Computed values

reaction RuO(cymene)* → RuO* + cymene* on Ru(10-11), cymene: p-cymene; harmonic transition-state theory on rev-vdW-DF2 (remark: this method missed its lab check on barriers; the barrier may be far too high, as the path may not begin at the reactant's lowest pose); log10 of the backward rate constant in s⁻¹ (300 °C, per site at unit coverages) 3.5